Simulation summary

adsorbate-free monoclinic HfO2(001) surface, ordered monolayer of the alcohol C10H5F17O (R-OH → RO* + H*, R = 1H,1H,2H,2H-perfluorodecyl, H* on a surface anion) / optB88-vdW on rev-vdW-DF2 geometries (remark: this kind of calculation missed its lab check; at one density or more, the reference surface relaxed to a lower form) / molecular areal density of lowest energy per molecule (candidates 1.9, 2.53 and 3.79) 1.90 molecules/nm²
VSi2 in No. 180, (10-11)-oriented surface, C40 structure, 16.7 Å slab, relaxed in the 1×1 cell, a corrugated cut whose sides interlock by 0.03 Å, with Si outermost on both sides / r2SCAN (remark: r2SCAN probably overstates the clean faces' magnetism) / WF 4.73 eV [experimental value: VSi2 (P6222): work function 3.2 eV (298 K)]